DFT results

monoclinic Y8Zn2S (C2/m); DFT (r2SCAN); net magnetic moment 0.0 μB per atom
ZnMn2SnO6 (R3); r²SCAN+U; net magnetic moment 0.8 μB per atom
Sr2TiTaO6 (P4/mmm); r²SCAN+U; net magnetic moment 0.0 μB per atom
tetragonal KCuFeS2 (I-4m2); DFT (r2SCAN); net magnetic moment 0.0 μB per atom
HfFe2P2 (P-3m1); DFT (r2SCAN); net magnetic moment 0.0 μB per atom
rhombohedral Sc2CoRu3 (R-3m); DFT (r2SCAN); net magnetic moment 0.2 μB per atom
tetragonal RbAmTe4 (P4/nbm); r²SCAN+rVV10; net magnetic moment 1.0 μB per atom
tetragonal Rb4LiNp3O12 (I4/mmm); r²SCAN+U; net magnetic moment 0.0 μB per atom
orthorhombic K2Ce2S5 (Cmce); r²SCAN+rVV10; net magnetic moment 0.0 μB per atom
HfVAl (Imma); DFT (r2SCAN); net magnetic moment 0.0 μB per atom
C4H8CuN4O8 (C2/c); r²SCAN+rVV10; net magnetic moment 0.0 μB per atom
monoclinic Tl2HgAuCl6 (C2/m); r²SCAN+rVV10; net magnetic moment 0.0 μB per atom
Mg2TcN3 (P-1); DFT (r2SCAN); net magnetic moment 0.0 μB per atom
orthorhombic SrCuMn2Se4 (Cmcm); DFT (r2SCAN); net magnetic moment 1.1 μB per atom
orthorhombic Pd14AuSn (Amm2); DFT (r2SCAN); net magnetic moment 0.2 μB per atom
monoclinic K2ScPuO4 (P2/m); DFT (r2SCAN); net magnetic moment 0.0 μB per atom